Calculated properties

Within PBEsol, CdNa8Sb3 in Cm (middle pair) is found to have a theoretical widest gap near the Fermi level of 0.201 eV and a theoretical gap between filled and empty levels of 0.201 eV.